Computed values

| Compound | Space group | Functional | Result |
|---|---|---|---|
| Li2ZnGaAlS5 | C2 | r2SCAN+rVV10 | V/N 19.5 Å^3/atom |
| In7 Lu27 N35 Zr1 | P3, no. 143 | r²SCAN | ΔHf -1.59 eV atom⁻¹ |
| TiSi2P4 | R3m | r²SCAN | mass per unit volume 2.72 g/cc; formation energy ΔEcp relative to the most competing phases 77 meV/atom; cohesion energy 4.36 eV atom⁻¹ |
| CaCuSb | P4/nmm | r2SCAN+rVV10 | area-averaged γ of the equilibrium crystal shape (ECS) 0.74 J m⁻²; flatness of the equilibrium crystal shape 1.38; elongation of the Wulff shape 1; sphericity of the Wulff shape 0.90; formation energy of a 5 nm nanoparticle -0.595 eV atom⁻¹ |
| Fe1 Ge2 La1 O7 | P3221, no. 154 | r2SCAN+U | V/N 13.9 Å^3/atom |
| N3 Pb2 Zr4 | P-3m1, no. 164 | r²SCAN | total magnetic moment per atom 0.00 μB/atom |
| Al7 In1 Mn3 Sr1 Te16 | P1, no. 1 | HSE06 | calculated band-gap energy 2.19 eV |
| luzonite-type In0.75Ga0.25As(110) surface | P-43m, no. 215 | HSE06, as a correction to r2SCAN+rVV10 | ionisation potential at the HSE06 level 5.22 eV; depth of the HSE06 conduction band edge below the vacuum level at the most stable surface 4.46 eV |